Task: estimate the r2SCAN+rVV10 result for a free-standing (100) slab of tetragonal (P42/nmc) Hf₀.₅Zr₀.₅O₂ with 8 cation layers (indexed on a 3.6 × 3.6 × 5.2 Å cell, Hf and Zr in alternate planes, with 2 H2O taken up on each face per 37 Å² cell) (remark: this method missed its lab check; the bare film is only metastable).
Answer: energy change from the bare film (per H2O taken up, negative if favorable) -1.889 eV

Task: estimate the one-shot HSE06 on r2SCAN+rVV10 orbitals and geometries result for a Pca2_1 HfO₂ (011) slab in vacuum (8 cation layers) (polar axis c, at -3% biaxial strain, with 1 × (OH⁻ added on the positive face and H⁺ added on the negative face) per 35 Å² cell) (remark: not checked against measurements; the bare film is only metastable; it may have no barrier to the lower form; only metastable).
Answer: energy change from the bare film (per pair of charges put on the faces, taking up H2O, negative if favorable) -4.231 eV